Computed values

Zr$_4$TiZn [Cmmm, orthorhombic] / r2SCAN meta-GGA / density of states within about 0.2 eV of the Fermi level 1.165 states/eV per atom
Fe$_{12}$Co$_3$Ni [Pm$\bar{3}$m, cubic] / EAM (force field) / volume 11.6 Å³ per atom
V$_2$CSi [P6$_3$/mmc, hexagonal], neutral Si on the vanadium site ($\mathrm{Si_{V}}$), 32-atom supercell / LAK / density of states within about 0.4 eV of the Fermi level 0.533 states/eV per atom
(010) Ca$_2$NiCuSn$_4$ surface [Amm2, orthorhombic], 10.9 Å slab / DFT-LDA / work function 4.00 eV
TiRuNiAl [F-43m], neutral Al-on-Ru antisite, 32-atom cell / r2SCAN meta-GGA / mean outward shift of the defect site's first shell of neighbours 0.050 Å / largest shift of a host atom 0.056 Å
La$_8$PtAu$_2$ [C2/m, monoclinic] / DFT (PBEsol) / bulk modulus 46 GPa
(100) Cd$_4$HgSSe$_4$ surface [Imm2, orthorhombic], 4.3 Å slab / HSE06 hybrid DFT / mean distance to the nearest neighbour 2.546 Å / distance between the film's outermost nuclei 2.785 Å / shortest distance between two atoms 2.461 Å
SrPtAgGa2 [P4/nmm] / HSE06 hybrid DFT / calculated band gap 0.00 eV